Calculated properties

self-trapped holes (a peroxide at charge +2) in amorphous Ga-Zn oxide (Ga:Zn = 5:1) was studied in DFT-r2SCAN (remark: a learned potential made the glass; not checked against measurements, and a related check on crystals missed), where its site-to-site spread (1σ) in the +2/0 transition level for sites at the top of the valence band equals 0.10 eV and its s.d. across sites at the valence band maximum of the transition energy level ε(+2/0), with the VBM as the energy zero equals 0.11 eV.